Simulation summary

Sr2ScSbO6 [P21/c], Li on Sr's site | r2SCAN with HSE06 band edges | PL FWHM (300 K, electron capture, initial charge 0) 0.66 eV
In(SeO3)(OH) [P-1], (010) surface, terminated by 2 O, with Se beneath | r²SCAN | specific surface energy 0.28 J m-2
(010)-oriented CsSmZnTe3 surface [Cmcm], Cs-terminated, with 2 Te beneath, from the bulk band edges | r2SCAN+rVV10 (remark: 4f levels left out) | E_vac − E_VBM 2.95 eV
LuNi2 Laves phase, neutral vacancy on the nickel sublattice (V(Ni)), Ni-rich | r²SCAN | formation energy of the unrelaxed defect 2.31 eV | change in total magnetic moment 0.0 μB
Cd(CH4N2S)2(SCN)2·2H2O [P-1], indium substitutional on cadmium (In(Cd)) | r2SCAN+rVV10 with HSE06 band edges | donor level (+/0) above E_v 2.76 eV | donor level (+/0) below E_c 1.97 eV | acceptor level (0/-) above E_v 2.91 eV | acceptor level (0/-) below E_c 1.82 eV
(01-12)-oriented BaZn(CO3)2 surface [R-3], O-terminated, with C, O, O and BaZn beneath | r²SCAN | height of occupied surface states above the valence-band maximum (VBM) 0.70 eV | half the trace of the surface stress tensor (tensile positive) 0.3 N/m
(110)-oriented MnCo3Ga2 surface [Cmmm], terminated by half a plane of Mn, with Co beneath | r²SCAN | sphere-integrated magnetic moment of the topmost manganese atoms 3.94 μB | sphere-integrated magnetic moment of the topmost cobalt atoms 1.67 μB
NaSmSe2 [R-3m], Zr on Sm's site | DD-RSH-CAM (remark: further charges may be stable; 4f levels left out) | donor level (+/0) above E_v 2.44 eV | donor level (+/0) below E_c 0.57 eV
(10-14)-oriented InGeTe2 surface [R-3m], InGeTe2-terminated, with InGeTe2 beneath | r2SCAN+rVV10 | specific surface energy 0.37 J m-2
(001)-oriented MgZr2O5 surface [Cmcm], MgO-terminated, with O beneath and, on the other side, O-terminated, with ZrO beneath | r²SCAN | average surface energy of the two slab faces 1.11 J m-2 | height of occupied surface states above the valence-band maximum (VBM) 0.14 eV | energy of the lowest unoccupied surface state below the CBM 0.35 eV | directionally averaged mean tensile surface stress f 0.0 N/m
TlHgAsS3 [Cmce], (111) surface, ending in S (out of TlS) over Hg, S, As (out of AsS), S (out of AsS), As (out of AsS), S, Hg, S (out of AsS), Tl, Tl (out of TlS) and S, from the bulk band edges | HSE06 | E_vac − E_VBM 6.28 eV
BiTa3O9 [P21/m], neutral vacancy on the bismuth sublattice (V(Bi)), Bi-rich | r²SCAN | formation enthalpy 6.77 eV